When Ti$_2$Pd$_3$NiGe$_3$ [Amm2] (biaxial ε$_∥$ = -0.75%, (001) plane) is calculated with PET-MAD-S 1.6 (machine-learned potential), the volume per atom is 15.0 Å³ per atom.
When BaAgF$_6$ [R$\bar{3}$m] is calculated with DFT (PBEsol), the volume per atom is 14.5 Å³ per atom.
We ran vdW-DF2 on CoIr$_2$Ni$_3$Si$_6$ [P4mm] and found that its volume per atom is 13.6 Å³ per atom.
We ran rSCAN on InAl$_4$Sb$_4$As [I$\bar{4}$] and found that its volume per atom is 28.9 Å³ per atom.
We ran PET-MAD-S 1.6 (machine-learned potential) on Sc3Sb2Te [P63/mmc] and found that its volume per atom is 25.7 Å³ per atom.
When Li7BiO6 [R3] is calculated with DFT (PBEsol), the volume per atom is 9.8 Å³ per atom.
When SiC$_2$N$_4$ [Pn$\bar{3}$m] (biaxial ε$_∥$ = +2%, (001) plane) is calculated with DFT (PBEsol), the volume per atom is 21.2 Å³ per atom.
When Sr$_3$Ta$_2$TiO$_9$ [P$\bar{3}$m1] (uniaxially strained by -1.6% along [11$\bar{2}$0]) is calculated with HSE06 hybrid DFT, the volume per atom is 12.6 Å³ per atom.
We ran MACE-MPA-0 (machine-learned potential) on SmAuO$_2$ [R$\bar{3}$m] and found that its volume per atom is 18.0 Å³ per atom.
When Sr$_6$TaS$_8$ [Fm$\bar{3}$m] is calculated with r2SCAN meta-GGA, the volume per atom is 27.9 Å³ per atom.
We ran r2SCAN meta-GGA on TiTaMoCo [Imm2] and found that its volume per atom is 15.3 Å³ per atom.
When Au$_4$Zn$_5$ [I4/mmm] is calculated with DFT (PBEsol), the volume per atom is 15.3 Å³ per atom.